Mg3Rh2PdIn3 intermetallic (P-62m) was studied in HISS, where its theoretical band gap equals 0.00 eV.
Within SOGGA11, Ti3Ni2Ga intermetallic (P4/mmm) is found to have a theoretical band gap of 0.00 eV.
KNa2PS4 (I-42m) was studied in DD-r2SCANH, where its theoretical band gap equals 4.97 eV.
VHfCN (P-6m2) was studied in DFT-HSE06, where its theoretical band gap equals 0.00 eV.